Computed values

BaGaInRh₂ in P4/nmm by r2SCAN => quadrupole coupling size (In) 9.67 MHz, highest NQR line (In) 1.61 MHz, field gradient Vzz (Ga) -2.89 ×10²¹ V/m², field gradient's asymmetry (Ga) 0.00, quadrupole coupling size (Ga) 11.9 MHz, highest NQR line (Ga) 5.97 MHz
AlAu₅Mg₄ in P4/mmm by r2SCAN => interband ε2 (0.5 eV) 58, interband ε2 (0.75 eV) 25, interband ε2 (1 eV) 24, interband ε2 (1.25 eV) 31, interband ε2 (1.5 eV) 39, interband ε2 (2 eV) 14
Ag₂RhS₆V₂ in P-1 by r2SCAN shifted to the HSE06 gap => refractive index at long wavelengths 2.99, electronic permittivity 8.91, refractive index at 589 nm 3.61, birefringence at long wavelengths 0.281, birefringence at 589 nm 0.868, onset of direct absorption at 1 per μm 1.74 eV
AuCuLa₄ in Pnma by r2SCAN => volume 29.2 Å³ per atom
AgBr₆K₄ in P4/mnc by r2SCAN+rVV10 => mean Bader basin volume (K) 21.0 Å³, mean Bader basin volume (Ag) 18.5 Å³, mean Bader basin volume (Br) 38.1 Å³
AsMnO₆Pa in P-31c by r2SCAN+U => Curie Weiss temperature -18 K
FeIrPuU in F-43m by r2SCAN => mean Bader charge (U) 0.89 e, mean Bader charge (Pu) 0.44 e, mean Bader charge (Fe) 0.10 e, mean Bader charge (Ir) -1.42 e
C₄RhSc₃ in Immm by r2SCAN => absorption of a small sphere in water (400 to 700 nm) 13 μm²/μm³, absorption of a small sphere in water (700 to 1350 nm) 7.1 μm²/μm³